Formula  Space group  System  Functional  Result
rocksalt CdSe  -  lithium dopant on a cadmium site (LiCd), Li doping level: 12.5%  HSE06  theoretical gap between the highest occupied and lowest unoccupied levels 0.000 eV
hexagonal MoSi2  -  antimony dopant on a molybdenum site (SbMo), 1 in every 9 substituted  r2SCAN  theoretical gap between the highest occupied and lowest unoccupied levels 0.000 eV
BiO4Te  No. 5  germanium dopant on a bismuth site (GeBi) (site 3 of 3), 1 in every 4 substituted  HSE03  theoretical gap between the highest occupied and lowest unoccupied levels 0.985 eV; net μ_spin per cell 1 μ_B; largest local spin magnetic moment μ_spin 0.258 μ_B
hexagonal Si2W  -  iron dopant on a tungsten site (FeW), 1 in every 9 substituted  HSE06  theoretical gap between the highest occupied and lowest unoccupied levels 0.000 eV; net μ_spin per cell 2 μ_B; largest local spin magnetic moment μ_spin 2.548 μ_B
BiLaNi  No. 216  neutral antisite nickel on the bismuth sublattice (NiBi), supercell size: 24 atoms  HSE06  theoretical gap between the highest occupied and lowest unoccupied levels 0.000 eV
ClH2HgN  No. 51  neutral nitrogen interstitial (N_{i}), supercell size: 40 atoms  GW (G0W0@r2SCAN)  theoretical gap between the highest occupied and lowest unoccupied levels 2.894 eV
Se2TeZn3  No. 156  bismuth dopant on a selenium site (BiSe) (site 1 of 4), 1 in every 16 substituted  DD-PBE0  theoretical gap between the highest occupied and lowest unoccupied levels 0.000 eV
stannite Cu2CdSnS4  I-42m  Cr substituting for Cd, 1 in 4  r2SCAN  theoretical gap between the highest occupied and lowest unoccupied levels 0.000 eV